Computed values

r2SCAN meta-GGA gives the (20-3) surface of ZrP2 (C2/m) a specific surface energy of 1.00 J m-2.

r2SCAN meta-GGA gives rhombohedral lanthanum silicide La$_{3}$Si$_{2}$ (R$\bar{3}$) a mass density of 5.28 g/cm^3, a signed distance to the hull of all other phases (positive above) of 53 meV atom⁻¹, a cohesive energy of 4.89 eV atom⁻¹ and a total DOS at the Fermi energy of 0.67 per eV per atom. In experiments on La3Si2 (P4/mbm), the density is 5.633 g/cm³ (X-ray).

r2SCAN+U+rVV10 predicts that a (213)-oriented surface of tetragonal bismuth copper oxide BiCu$_{2}$O$_{4}$ (I4$_{1}$/a) has a specific surface energy of 1.30 J m-2.

r2SCAN+rVV10 gives triclinic LaTa$_{3}$W$_{2}$MoS$_{12}$ (P$\bar{1}$) a mass density of 6.32 g/cm^3 and a cohesive energy of 5.92 eV atom⁻¹.

r2SCAN+rVV10 predicts that WTeS (Cm) has a net spin moment of 0.00 μ_B/atom.

r2SCAN meta-GGA predicts that the (001) surface of Hf3Ge (I-4) has a specific surface energy of 2.05 J m-2.

r2SCAN+rVV10 predicts that CdIn3O5F (I212121) has a bulk modulus K of 154 GPa.

r2SCAN meta-GGA predicts that tetragonal BaNbCN (P4/nmm) has a bulk modulus K of 113 GPa.

r2SCAN+U+rVV10 predicts that monoclinic GeMoO$_{5}$ (P2/c) has a mass density of 4.86 g/cm^3 and a signed distance to the hull of all other phases (positive above) of 93 meV atom⁻¹.

HSE06 hybrid DFT predicts that Hg$_{2}$Nb$_{2}$O$_{7}$ pyrochlore has a theoretical E$_{gap}$ of 2.09 eV. When it is measured, the band gap is 1.8 eV.

r2SCAN+U gives Ba2Nd2Fe4O11 (Cmmm) (remark: 4f moments left out) a largest atomic magnetic moment of 3.83 μB, a magnetization of 0.00 T and a ferromagnetic stabilization energy relative to the lowest competing magnetic order of -294 meV per magnetic atom.

r2SCAN meta-GGA predicts that a neutral O vacancy (V$_\text{O}$) in trigonal CaAs$_{2}$O$_{6}$ (P$\bar{3}$1m) has a total magnetic moment change ΔM upon vacancy formation of 0.00 μB.

r2SCAN meta-GGA gives a (001)-oriented surface of orthorhombic titanium copper oxide Ti$_{3}$CuO (Cmcm) a specific surface energy of 2.20 J m-2.

HSE06 hybrid DFT gives monoclinic cadmium chromium iridium sulfide Cd$_{2}$Cr$_{3}$IrS$_{8}$ (C2/m) a theoretical minimum direct energy gap of 1.15 eV.

r2SCAN meta-GGA gives tetragonal lithium protactinium tantalum oxide LiPa$_{2}$TaO$_{8}$ (P$\bar{4}$2m) an enthalpy of formation of -3.42 eV atom⁻¹.

r2SCAN meta-GGA gives a (221)-oriented surface of cubic gallium nitride (Pm$\bar{3}$n) a specific surface energy of 1.33 J m-2.